Simulation summary

At the r2SCAN+rVV10 level, CsLi2BS3 (Pnma) shows a mass per unit volume of 2.67 g/cm^3, a signed distance to the hull of all other phases (positive above) of -11 meV atom⁻¹ and a cohesive energy E_c of 4.04 eV/atom.
At the HSE06 hybrid DFT level, orthorhombic Ba1 Cu2 Se4 Sn1 (Ama2) shows a computed band gap of 1.57 eV. Measurements on it find a band gap of 1.8 eV.
According to RPBE, rhombohedral Hf5 N8 Sc3 (01-12) (R-3m) (remark: on the ScHfN2 side of (01−12), O next to Hf, H to N) has a RPBE dissociative adsorption energy of H₂O (adjacent fragments) of -0.58 eV.
At the r2SCAN meta-GGA level, orthorhombic Ga2 Nb5 Sn1 (Fmmm) shows a formation enthalpy of -0.36 eV/atom.
According to r2SCAN meta-GGA, a neutral nitrogen monovacancy in layered hexagonal MgMoN₂ (under nitrogen-rich conditions) has a formation energy E_f of 3.72 eV.
According to r2SCAN meta-GGA, rhombohedral ordered ZnSe₀.₂₅S₀.₇₅ (R3m) (remark: no self-trapped carrier was found) has an E_ST(h⁺) of 0.00 eV.
According to r2SCAN meta-GGA, tetragonal Ca2 In8 Ni1 (P4/mmm) has a net spin moment of 0.00 μB/atom.
According to the study of a defect (r2SCAN, along one configuration coordinate), gallium at the zirconium position in orthorhombic O9 Pb3 Ti2 Zr1 (Pmm2) has a FWHM of the defect emission band at room temperature of 0.59 eV and a Huang–Rhys parameter S of the defect center of 29.3.
At the r2SCAN meta-GGA level, orthorhombic Mo1 N2 Y1 (1 0 3) (Pnma) shows a γ_surf of 1.79 J/m^2.
According to r2SCAN meta-GGA, the (0001) surface of SrGaGeH (P3m1) (remark: may be polar) has a γ_surf of 0.69 J/m^2.
According to r2SCAN+rVV10, triclinic Ga1 H4 K1 O14 P4 (P-1) has an incompressibility of 43 GPa.
According to r2SCAN+U (on a learned potential's structures, which DFT didn't relax again where its forces were small, with any size correction from that potential's own relaxations), triclinic Mo1 O6 Zr2 (P-1) (remark: here with no correction for the supercell's size) has a 3D O vacancy migration barrier of 1.37 eV.
According to r2SCAN+rVV10, an interstitial hydrogen atom in orthorhombic Ba3 Bi3 Pt2 (Cmcm) has a H–host binding energy for a single guest atom of 0.50 eV, a partial atomic volume of a single added H atom of 5.5 Å^3 and a net spin moment change of the simulation cell after inserting one hydrogen atom of 0.00 μ_B.
At the r2SCAN meta-GGA level, cubic Al8 C4 Mg1 Ni4 Ti12 (F-43m) (spin polarisation off) shows a V/N of 13.2 Å^3/atom.
At the r2SCAN meta-GGA level, orthorhombic P1 Ru1 V1 (Pnma) shows a net spin moment of 0.00 μB/atom.
According to r2SCAN meta-GGA, cubic Cu3 Rh1 Sc4 (Im-3m) has a net spin moment of 0.00 μB/atom.
According to DFT (PBEsol), hexagonal Se4 Ti3 (11-20) (P6₃/m) has a γ_surf of 0.80 J/m^2.
At the r2SCAN+rVV10 level, tetragonal Co1 La1 Sn2 (P4/nmm) shows a formation enthalpy of -0.45 eV/atom.
At the r2SCAN+rVV10 level, monoclinic As7 In32 Os1 P24 (P2) shows a mass per unit volume of 5.09 g/cm^3, a signed distance to the hull of all other phases (positive above) of 86 meV atom⁻¹ and a cohesive energy E_c of 3.39 eV/atom.
According to HSE06 hybrid DFT, triclinic Ca1 O5 Si2 (P-1) has a computed minimum direct band gap of 7.18 eV.
At the r2SCAN+rVV10 level, P4O6 (P21/m) shows a mass per unit volume of 2.46 g/cm^3, a signed distance to the hull of all other phases (positive above) of 183 meV atom⁻¹ and a cohesive energy E_c of 4.75 eV/atom. When it is measured, the density is 2.14 g/cm³ and the cohesive energy is 4393.7 kJ/mol, or 4.5538 eV per atom (enthalpy of atomisation at 298.15 K).
At the r2SCAN+rVV10 level, orthorhombic Bi3 Pb5 (2 1 1) (Amm2) shows a γ_surf of 0.41 J/m^2.
At the r2SCAN meta-GGA level, the (010) surface of Th5Ge4Se (Immm) (remark: on (010), nearest to Ge and Th) shows a ΔE‡_diss(NH₃*, r²SCAN) of 1.07 eV, an E_ads(dissociated NH₃, adjacent fragments, r2SCAN) of -0.78 eV and a transition-state (TS) energy for NH₃ splitting at the r2SCAN level of -0.054 eV.
At the r2SCAN+rVV10 level, orthorhombic Cd1 Cu2 S4 Si1 (Pmn2₁) shows an incompressibility of 84 GPa.